{"compound": "MgSnZn2O4", "space_group": "C2/m, No. 12", "system": "at 12 GPa", "method": "DFT (PBE)", "volume [Å³ per atom]": 11.0}
{"compound": "LiAgB2C2", "space_group": "P-3m1", "method": "PET-OMat-S (machine-learned potential)", "remark": "without LO-TO splitting", "highest zone-center phonon [cm⁻¹]": 1081}
{"compound": "ordered Sn0.25Ge0.75", "space_group": "P-4m2, No. 115", "method": "PBEsol+SOC", "volume [Å³ per atom]": 25.9}
{"compound": "SnSeTe", "system": "sheet", "method": "DFT (PBEsol)", "remark": "doubtful", "work function [eV]": 5.07}
{"compound": "ordered W0.5Mo0.5O3", "space_group": "Pmm2, No. 25", "system": "+3% uniaxial strain along [100], other dimensions held", "method": "HSE06@PBE", "calculated smallest direct gap [eV]": 2.400}
{"compound": "Ag3Cu3Sn2", "space_group": "Pmm2", "method": "DFT (LDA)", "density of states within about 0.2 eV of the Fermi level [states/eV per atom]": 0.261}
{"compound": "Fe3Ni2", "space_group": "I4/mmm, No. 139", "method": "DFT (PBEsol)", "lattice constant a [Å]": 2.882, "lattice constant c [Å]": 13.31, "density [g/cm³]": 8.560, "mean distance to the nearest neighbour [Å]": 2.418}
{"compound": "GdNi", "space_group": "Cmcm, No. 63", "system": "-3.6% uniaxial strain along [001], other dimensions held", "method": "DFT (PBE)", "mean distance to the nearest neighbour [Å]": 2.700, "shortest distance from Gd to its first shell of neighbours [Å]": 2.857, "longest distance from Gd to its first shell of neighbours [Å]": 2.980}